Calculated properties

## orthorhombic HfO2 (Pca21), complex formed by an Y substitutional on Hf and a Ta substitutional on Hf (Y_Hf–Ta_Hf), charge -1, spin 1/2, about C1 symmetry, nucleus: O with 1 Ta at 2.05 Å and 2 Hf at 2.12 to 2.15 Å, 2.05 Å from the atom with the most spin
PBEsol on HSE06 geometries results
remark: the electron may be partly the host's own
¹⁷O Fermi contact term: 4.07 MHz
A_dip(¹⁷O) (A∥ = A_iso + 2A_dip): -3.64 MHz
¹⁷O quadrupole coupling constant: 2.34 MHz
local spin population from Voronoi analysis: 0.043 electrons

## α-Al2O3, complex formed by a Ge substitutional on Al and a Ge substitutional on Al (Ge_Al–Ge_Al), charge -1, spin 1/2, about C1 symmetry, nucleus: O with 2 Al at 1.80 to 1.92 Å and 2 Ge at 1.90 to 2.15 Å, 1.9 Å from the atom with the most spin
DD-PBE0 on HSE06 geometries results
remark: this charge is never the stable one
¹⁷O Fermi contact term: -32.0 MHz
A_dip(¹⁷O) (A∥ = A_iso + 2A_dip): -10.4 MHz
¹⁷O quadrupole coupling constant: 4.23 MHz
local spin population from Voronoi analysis: 0.058 electrons

## monoclinic ZrO2 (P21/c), W on Zr's site, charge +1, spin 1/2, about C1 symmetry, nucleus: O with 1 W at 1.95 Å and 2 Zr at 2.13 to 2.24 Å, 1.95 Å from the atom with the most spin
hybrid DFT (HSE06) results
¹⁷O Fermi contact term: 0.37 MHz
A_dip(¹⁷O) (A∥ = A_iso + 2A_dip): -5.23 MHz
¹⁷O quadrupole coupling constant: -2.76 MHz
EFG asymmetry parameter η: 0.40
local spin population from Voronoi analysis: 0.032 electrons
atomic p spin population ρ_p (PAW sphere): 0.009 electrons

## HfZrO4 (Pc), Sc on Hf's site next to a vacancy of O, polar orthorhombic phase, Hf and Zr in alternate (001) planes, charge 0, spin 1/2, on the O site with 2 Hf and 1 Zr at a mean 2.11 Å, about C1 symmetry, nucleus: O with 2 Hf at 2.09 to 2.34 Å and 2 Zr at 2.18 to 2.22 Å, 2.22 Å from the atom with the most spin
r2SCAN on HSE06 geometries results
remark: in a test radical the isotropic part was over 25% off the all-electron value
¹⁷O Fermi contact term: -14.3 MHz
A_dip(¹⁷O) (A∥ = A_iso + 2A_dip): -4.25 MHz